{"compound": "Ba4Be4Ge19", "space_group": "I-43m", "system": "(110)-oriented surface", "method": "r²SCAN", "remark": "may be polar", "surface energy per unit area [J/m²]": 0.97}
{"compound": "Na2SrV4O12", "space_group": "P4/nbm", "system": "neutral strontium vacancy (Vac_Sr)", "method": "r²SCAN", "vacancy-induced Δμ_tot [μB]": 1.98}
{"compound": "Ni2InSb", "space_group": "P-6m2", "method": "HSE06", "calculated E_gap [eV]": 0.00}
{"compound": "TlBaBi2Nb3O12", "space_group": "R32", "method": "r²SCAN", "net magnetic moment μ [Bohr magnetons per atom]": 0.00}
{"compound": "metaarsenic acid", "space_group": "C2/c", "method": "r²SCAN+D4", "average volume per atom [Å3/atom]": 9.4}
{"compound": "Zn3Si2P2Se4", "space_group": "I-42d", "method": "r²SCAN", "net magnetic moment μ [Bohr magnetons per atom]": 0.00}
{"compound": "Ni11CuB12", "space_group": "Cm", "method": "r²SCAN", "net magnetic moment μ [Bohr magnetons per atom]": 0.00}
{"compound": "In15Se14", "space_group": "R-3", "method": "r²SCAN+rVV10", "bulk elastic modulus [GPa]": 17}
{"compound": "YHf2N4", "space_group": "I-42d", "system": "neutral nitrogen vacancy (V_N), N-rich limit", "method": "r²SCAN", "defect formation energy [eV]": -1.25}
{"compound": "Tl2Cu3SnO6", "space_group": "P-3m1", "method": "r²SCAN+U+rVV10", "mass density [g/cm³]": 7.61, "formation energy ΔE_cp relative to the most competing phases [meV atom⁻¹]": 39}
{"compound": "bismuth(III) oxide", "space_group": "C2", "system": "(10-1)-oriented surface", "method": "r²SCAN", "surface energy per unit area [J/m²]": 0.31}
{"compound": "SrTi2O5", "space_group": "Cmcm", "method": "HSE06", "formation enthalpy [eV atom⁻¹]": -3.15}